First-principles data

A C atom (bonded to 3 H and C; the higher in binding energy of 2 such) of intact adsorbed iPrOH on amorphous HfO₂ with 6.7 OH groups/nm² (coverage 0.84 per nm²) was studied in HSE06 ΔSCF on r2SCAN+rVV10 geometries (remark: not checked against measurements; one small patch, and a learned potential made the glass), where its core-level C 1s binding-energy shift (relative to C bonded to 3 H and C in gaseous iPrOH, 1.52 Å from its heavy neighbour) equals -0.82 eV.
Within RPBE ΔSCF on r2SCAN+rVV10 geometries, a C atom (in a molecule with no bond to the surface; bonded to 3 H and O; 7.3 Å above the adsorbate-free surface's top heavy atom) of intact adsorbed Hf(OMe)4 on 1 ML H(fcc)/Ru(0001) (coverage 0.99 per nm²) (remark: not checked against measurements; the hole is probably overscreened in this small cell; a charge-transfer final state, so the main line may lie higher) is found to have a core-level C 1s binding-energy shift (relative to C bonded to 3 H and O in gaseous Hf(OMe)4, after adding the adsorbate-free surface's work function) of 0.27 eV.
Within PBEsol ΔSCF on r2SCAN+rVV10 geometries, a C atom (in C4H10AlO; bonded to 3 H and Al) of the adsorbed product of the step Si-H* + AlMe2(OiPr) → Si-AlMe(OiPr)* + CH4 on hydrogen-passivated Si₀.₅Ge₀.₅(100)-2×1 surface (one H on each dimer atom) (coverage 0.82 per nm²) (remark: not checked against measurements; one random arrangement of the alloy; the product may have lower forms) is found to have a ΔE_B(C 1s) relative to gaseous Me2AlOiPr (reference C bound to 3 H and Al) of -1.30 eV.
A C atom (in C2H5; bonded to 3 H and C) of the adsorbed product of the step ZnEt2 → ZnEt* + Et* on pristine TiN (100) facet (coverage 0.86 per nm²) was studied in RPBE ΔSCF on r2SCAN+rVV10 geometries (remark: not checked against measurements; the product may have lower forms), where its C 1s core-level shift vs. C bonded to 3 H and C in gaseous DEZ (adsorbate-free surface work function added) equals -2.77 eV.
Within r2SCAN ΔSCF on r2SCAN+rVV10 geometries, a C atom (in CH3Cl2Si; bonded to 3 H and Si) of reacted SiMeCl3 (split into CH3Cl2Si (on O and Zr) and Cl (on Zr)) on clean monoclinic ZrO₂(1̄11) surface (coverage 0.75 per nm²) (remark: not checked against measurements; other products may be lower) is found to have a core-level C 1s binding-energy shift (relative to C bonded to 3 H and Si in gaseous SiMeCl3) of -0.94 eV, an initial-state part of the C 1s shift (relative to C bonded to 3 H and Si in gaseous SiMeCl3) of 0.09 eV and a final-state (screening) part of the C 1s shift (relative to C bonded to 3 H and Si in gaseous SiMeCl3) of -1.03 eV.
A C atom (bonded to H and 2 C, and to Ga of the surface) of intact adsorbed acetylacetone (enol) on pristine GaN (101̄0) facet (coverage 1.01 per nm²) was studied in HSE06 ΔSCF on r2SCAN+rVV10 geometries (remark: not checked against measurements; at best metastable, as a reacted form is lower), where its C 1s core-level shift with respect to the C bound to H and 2 C atoms in gaseous Hacac equals -0.91 eV.
A C atom (in C13H17HfO; bonded to 3 H and C; 4.8 Å above the adsorbate-free surface's top heavy atom) of reacted Hf(MeCp)2Me(OMe) (split into C13H17HfO (on Mo and O) and CH3 (on Mo)) on p(2×1)-O/Mo(110) (0.5 ML, threefold hollow) (coverage 0.55 per nm²) was studied in r2SCAN ΔSCF on r2SCAN+rVV10 geometries (remark: not checked against measurements; other products may be lower; the hole is probably overscreened in this small cell; a charge-transfer final state, so the main line may lie higher), where its core-level C 1s binding-energy shift (relative to C bonded to 3 H and C in gaseous Hf(MeCp)2Me(OMe), after adding the adsorbate-free surface's work function) equals 0.55 eV and its final-state (screening) part of the C 1s shift (relative to C bonded to 3 H and C in gaseous Hf(MeCp)2Me(OMe), after adding the adsorbate-free surface's work function) equals -1.14 eV.
Within PBEsol ΔSCF on r2SCAN+rVV10 geometries, a C atom (in CH3O; bonded to 3 H and O) of the adsorbed product of the step MeOH → OMe* + H* (MeOH dissociates at a bond to H) on pristine InAs (110) facet (coverage 0.64 per nm²) (remark: not checked against measurements; the product may have lower forms) is found to have a C 1s binding energy shift relative to C bonded to 3 H and O in gas-phase methanol of -2.51 eV.
A C atom (in C9H17N2Zr; bonded to 3 H and N; one of 4 alike) of reacted ZrCp(NMe2)3 (split into C9H17FN2Zr (with F from the slab, with no bond to the surface) and C2H6N (on Si)) on SiO₂(101) (α-cristobalite, 4.9 F nm⁻²) (coverage 0.61 per nm²) was studied in HSE06 ΔSCF on r2SCAN+rVV10 geometries (remark: not checked against measurements; other products may be lower), where its C 1s CLS w.r.t. C coordinated to 3 H and 1 N in the free CpZr(NMe2)3 molecule equals 0.46 eV.
A C atom (in C2H5; bonded to 3 H and C) of the adsorbed product of the step Ge-H* + ZnEt2 → Ge-Et* + ZnHEt on H–Ge(100)(2×1) with one Ge–H bond per dimer atom (coverage 0.78 per nm²) was studied in r2SCAN ΔSCF on r2SCAN+rVV10 geometries (remark: not checked against measurements; the product may have lower forms), where its ΔBE(C 1s) relative to the C bonded to 3 H and C in gaseous diethylzinc equals -1.05 eV, its initial-state part of the C 1s shift (relative to C bonded to 3 H and C in gaseous ZnEt2) equals 0.63 eV and its final-state contribution to the C 1s core-level binding-energy shift relative to C bonded to 3 H and C in gas-phase ZnEt2 equals -1.68 eV.
A C atom (bonded to 3 H and N; one of 6 alike) of intact adsorbed SiH(NMe2)3 on bare GaAs(110) (coverage 0.74 per nm²) was studied in r2SCAN ΔSCF on r2SCAN+rVV10 geometries (remark: not checked against measurements), where its chemical shift ΔE_b of the C 1s core level relative to C with 3 H and one N as bonded neighbours in an isolated HSi(NMe2)3 molecule equals 0.06 eV, its initial-state contribution to ΔE_B(C 1s), referenced to the C site with one N and 3 H neighbors in HSi[N(CH3)2]3(g) equals 1.19 eV and its final-state contribution to the C 1s core-level shift vs. C bonded to 3 H and N in gas-phase SiH(NMe2)3 equals -1.13 eV.
Within PBEsol ΔSCF on r2SCAN+rVV10 geometries, a C atom (in C4H12NSi; bonded to 3 H and C; one of 2 alike) of the adsorbed product of the step O-H* + SiH2(NEt2)2 → O-SiH2(NEt2)* + HNEt2 on OH/H-terminated Si(100)-(2×1) (one of each per dimer, all OH on the same side of the dimer row) (coverage 0.85 per nm²) (remark: not checked against measurements; the surface is metastable, as it has a lower form; the product may have lower forms) is found to have a ΔE_B(C 1s) versus C bonded to 3 H and C in H2Si(NEt2)2 vapour of -0.53 eV.
Within HSE06 ΔSCF on r2SCAN+rVV10 geometries, a C atom (in C5H8N2; bonded to 2 N, and to O of the surface) of reacted 1,3-dimethylimidazol-2-ylidene (turned into C5H8N2O (with O from the slab, with no bond to the surface)) on pristine Cu₂O (111) facet (coverage 0.81 per nm²) (remark: not checked against measurements; another termination may be more stable; the surface is metastable, as it has a lower form; includes a rearrangement of the slab; other products may be lower; less sure, as electrons probably drifted into a level that the hole pulls down) is found to have a C 1s binding energy shift with respect to the C atom bonded to 2 N in IMe vapour of 3.71 eV.
A C atom (in C2H5Zn; bonded to 2 H, C and Zn) of reacted ZnEt2 (split into C2H5Zn (on Ga and O) and C2H5 (on Ga)) on bare β-Ga2O3(010) (coverage 0.73 per nm²) was studied in PBEsol ΔSCF on r2SCAN+rVV10 geometries (remark: not checked against measurements; the surface is metastable, as it has a lower form; other products may be lower), where its C 1s chemical shift relative to C bonded to 2 H, C and Zn in gas-phase Zn(C2H5)2 equals 1.18 eV.
A C atom (in C5H16NSi, which has no bond to the surface; bonded to 3 H and Si; one of 3 alike) of reacted SiMe3(NMe2) (turned into C5H16NSi (with H from the slab, with no bond to the surface)) on amorphous Ta₂O₅ with 4.7 OH groups/nm² (coverage 0.79 per nm²) was studied in HSE06 ΔSCF on r2SCAN+rVV10 geometries (remark: not checked against measurements; one small patch, and a learned potential made the glass; the surface is metastable, as it has a lower form; other products may be lower), where its C 1s core-level shift relative to C bonded to 3 H and one Si in gas-phase SiMe3(NMe2) equals 0.13 eV.
A C atom (bonded to 3 H and C; 2.0 Å above the adsorbate-free surface's top heavy atom; one of 2 alike) of intact adsorbed AlEt3 on clean β-Si₃N₄(0001) slab (coverage 0.67 per nm²) was studied in r2SCAN ΔSCF on r2SCAN+rVV10 geometries (remark: not checked against measurements; the surface is metastable, as it has a lower form; at best metastable, as a reacted form is lower), where its C 1s CLS (zero at C attached to 3 H and C in gas-phase AlEt3) equals 0.53 eV, its initial-state term of the C 1s core-level shift versus C with 3 H and C neighbours in AlEt3 vapour equals 2.30 eV and its CLS_FS of C 1s with respect to C bonded to 3 H and C in gaseous AlEt3 equals -1.77 eV.
A C atom (in C8H12Pt; bonded to H, 2 C and Pt) of reacted Pt(MeCp)Me3 (split into C8H12Pt (on Al and Ru), CH3 (on Al and Ru) and H (on Ru)) on bare RuAl(110) (coverage 1.00 per nm²) was studied in PBEsol ΔSCF on r2SCAN+rVV10 geometries (remark: not checked against measurements; other products may be lower), where its core-level C 1s binding-energy shift (relative to C bonded to H, 2 C and Pt in gaseous Pt(MeCp)Me3, a mean over 2 such atoms, after adding the adsorbate-free surface's work function) equals -1.45 eV.
A C atom (bonded to 3 Si at 1.75 to 1.78 Å; 2.9 Å from the defect's centre; 1.0 Å into the 4H-SiC from the interface) at a C vacancy (charge 0; 2.2 Å into the 4H-SiC from the interface) in a stack of SiO2 on 4H-SiC(11-20) was studied in r2SCAN ΔSCF on HSE06 geometries (remark: atoms' shifts narrowly missed their lab check; one small model of the interface; atoms move off their sites), where its ΔBE(C 1s) vs. the interior average of defect-free 4H-SiC equals -1.96 eV.
Within r2SCAN ΔSCF on r2SCAN+rVV10 geometries, a C atom (in CH3; bonded to 3 H, and to 3 Co of the surface) of the adsorbed product of the step OMe* → O* + CH3* (earlier: OMe is adsorbed alone) on clean (0001) surface of cobalt (coverage 1.19 per nm²) (remark: not checked against measurements; the product may have lower forms) is found to have a core-level C 1s binding-energy shift (relative to C bonded to 3 H and O in gaseous MeOH, after adding the adsorbate-free surface's work function) of -3.94 eV, an initial-state part of the C 1s shift (relative to C bonded to 3 H and O in gaseous MeOH, after adding the adsorbate-free surface's work function) of 0.13 eV and a final-state (screening) part of the C 1s shift (relative to C bonded to 3 H and O in gaseous MeOH, after adding the adsorbate-free surface's work function) of -4.07 eV.
A C atom (in C4CrO4; bonded to O and Cr, and to 2 Ir of the surface) of reacted Cr(CO)6 (split into C4CrO4 (on Ir), CO2 (with O from the slab, with no bond to the surface) and CO (on Ir)) on 0.25 ML O(fcc)/Ir(111)-(2×2) (coverage 0.98 per nm²) was studied in RPBE ΔSCF on r2SCAN+rVV10 geometries (remark: not checked against measurements; other products may be lower), where its C 1s BE shift (adsorbate-free surface WF added, ref. C bound to O and Cr in Cr(CO)₆ gas) equals -2.16 eV.
Within PBEsol ΔSCF on r2SCAN+rVV10 geometries, a C atom (bonded to H, 2 C and Mg; one of 4 alike) of intact adsorbed MgCp2 on clean cubic TaN(100) in a distorted geometry (coverage 0.65 per nm²) (remark: not checked against measurements; the thin slab distorts; the surface is metastable, as it has a lower form; partly dissociated, with a bond stretched by over 18%; the slab is probably too thin, so it may be 0.4 eV off) is found to have a core-level C 1s binding-energy shift (relative to C bonded to H, 2 C and Mg in gaseous MgCp2, after adding the adsorbate-free surface's work function) of -1.42 eV.
Within PBEsol ΔSCF on r2SCAN+rVV10 geometries, a C atom (bonded to 3 H and C; one of 2 alike) of intact adsorbed Ru(EtCp)2 on clean (111) surface of rhodium (coverage 1.01 per nm²) (remark: not checked against measurements; partly dissociated, with a bond stretched by over 18%) is found to have a core-level C 1s binding-energy shift (relative to C bonded to 3 H and C in gaseous Ru(EtCp)2, after adding the adsorbate-free surface's work function) of -0.23 eV.
Within HSE06 ΔSCF on r2SCAN geometries, Si-site Ga next to F at an interstitial site in 4H-SiC (4H polytype, charge 0, on the Si site with 4 C at 1.89 to 1.90 Å, atom: C with 1 F at 1.47 Å and 3 Si at 1.87 to 1.88 Å, 1.5 Å from the defect) (remark: such values missed their lab check) is found to have a C 1s binding energy shift with respect to the corresponding site in the pristine bulk of 2.13 eV and a C 1s BE shift referenced to the mean over C sites in the pristine host of 2.10 eV.
Within PBEsol ΔSCF on r2SCAN+rVV10 geometries, a C atom (in C9H24N3Zr; bonded to 3 H and C; one of 3 alike) of the adsorbed product of the step O-H* + Zr(NEtMe)4 → O-Zr(NEtMe)3* + HNEtMe on hydroxylated hexagonal La2O3(0001), with 10.0 OH per nm² (coverage 0.83 per nm²) (remark: not checked against measurements; one of several forms of this termination; the surface is metastable, as it has a lower form; the product may have lower forms; a little less sure, as it converged slowly) is found to have a shift in C 1s core-electron binding energy from that of C bonded to 3 H and C in gas-phase Zr(NEtMe)4 of -1.29 eV.